Crystal; Space group; System; Method; Result
Mo4Cr; R-3m; -; PBEsol+SOC; density of states within about 0.2 eV of the Fermi energy 0.688 states/eV per atom
ZnIrCu2; P4/mmm; -; DFT (PBEsol); "density of states within about 0.2 eV of the Fermi energy 0.494 states/eV per atom; Fermi-surface average of v_F 4.961 10⁵ m/s"
TiS; P-6m2; +0.75% shear deformation between [1-100] and [0001]; hybrid DFT (HSE06); "density of states within about 0.2 eV of the Fermi energy 0.102 states/eV per atom; total energy per atom referenced to zero strain 0.403 meV/atom; τ_shear 1.190 GPa"
In2Ba; Imma; (001) plane strained biaxially by +1.5%, remaining dimensions unchanged; WC; "density of states within about 0.2 eV of the Fermi energy 0.218 states/eV per atom; total energy per atom referenced to zero strain 3.643 meV/atom; average in-plane stress (σ_xx + σ_yy)/2 (tensile > 0) 1.171 GPa"